We ran DFT (r2SCAN) on a substitutional gold impurity at the copper site (Au_Cu) (site 2 of 2) in AlCu3 (Pmmn, orthorhombic) (sublattice concentration 1/24) and found that its density of states within about 0.4 eV of the Fermi energy is 0.293 states/eV per atom.

We ran hybrid DFT (HSE06) on a substitutional lithium impurity at the gallium site (Li_Ga) in Ga2Au2Y (I4/mmm, tetragonal) (sublattice concentration 1/10) and found that its density of states within about 0.4 eV of the Fermi energy is 0.382 states/eV per atom.

When LaPdIn (P31m) is calculated with DFT (PBEsol), the density of states within about 0.4 eV of the Fermi energy is 0.681 states/eV per atom.

We ran hybrid DFT (HSE06) on a substitutional titanium impurity at the aluminum site (Ti_Al) (site 1 of 2) in D022 Al3Ta (I4/mmm, tetragonal) (sublattice concentration 1/27) and found that its density of states within about 0.4 eV of the Fermi energy is 0.166 states/eV per atom.

We ran DFT (PBEsol) on a substitutional molybdenum impurity at the manganese site (Mo_Mn) in ZnNi2Mn (P4/mmm, tetragonal) (sublattice concentration 1/8) and found that its density of states within about 0.4 eV of the Fermi energy is 0.603 states/eV per atom, its spin polarisation near the Fermi level is -13.52 %, its net magnetic moment of the simulation cell (spin only) is 33.47 Bohr magnetons and its largest single-site spin moment (m_max) is 3.447 Bohr magnetons.

We ran revTPSS on Heusler AlCu2Ti and found that its density of states within about 0.4 eV of the Fermi energy is 0.457 states/eV per atom.

When a substitutional platinum impurity at the rhodium site (Pt_Rh) in ZnRhScMg (F-43m, cubic) (sublattice concentration 1/8) is calculated with DFT (PBEsol), the density of states within about 0.4 eV of the Fermi energy is 0.598 states/eV per atom.

When ordered Ta0.5Nb0.5Mo2P3 (P-6m2, hexagonal) is calculated with MGGAC, the density of states within about 0.4 eV of the Fermi energy is 0.434 states/eV per atom.

We ran DFT-LDA on a substitutional silver impurity at the antimony site (Ag_Sb) in ordered Hf2BiSb0.5P0.5 (P-3m1, trigonal) (sublattice concentration 1/4) and found that its density of states within about 0.4 eV of the Fermi energy is 0.449 states/eV per atom.

We ran DFT (r2SCAN) on ZnPb3Se4 (Pm-3m) and found that its density of states within about 0.4 eV of the Fermi energy is 0.177 states/eV per atom.

We ran hybrid DFT (HSE06) on Ir substituting for V in rutile VO2 (P42/mnm) (1 in 8) (remark: doubtful: the cell isn't fully relaxed) and found that its density of states within about 0.4 eV of the Fermi energy is 0.018 states/eV per atom, its net magnetic moment of the simulation cell (spin only) is 6 Bohr magnetons and its largest single-site spin moment (m_max) is 1.218 Bohr magnetons.

When GaRh8Y3 (Cm, monoclinic) is calculated with DFT (PBEsol), the density of states within about 0.4 eV of the Fermi energy is 0.929 states/eV per atom.